{"compound": "RbMgAs", "space_group": "P4/nmm", "method": "r²SCAN", "mass density [g cm⁻³]": 3.56, "E_compound − E_competing phases [meV/atom]": -116, "cohesive energy of the solid [eV/atom]": 2.60}
{"compound": "Er3Ru2GaGe2", "space_group": "Cmcm", "method": "r²SCAN", "mass density [g cm⁻³]": 9.68, "total density of states (TDOS) at E_F [per eV per atom]": 0.49}
{"compound": "Ba2Sb", "space_group": "I4/mmm", "measured": "density 5.23 g/cm³ (La2Sb type, X-ray diffraction)", "method": "PBEsol", "mass density [g cm⁻³]": 5.35, "E_compound − E_competing phases [meV/atom]": 17, "total density of states (TDOS) at E_F [per eV per atom]": 0.68}
{"compound": "Y5Ag2", "space_group": "C2/c", "method": "r²SCAN", "mass density [g cm⁻³]": 5.44, "E_compound − E_competing phases [meV/atom]": 45, "cohesive energy of the solid [eV/atom]": 3.92, "total density of states (TDOS) at E_F [per eV per atom]": 0.80}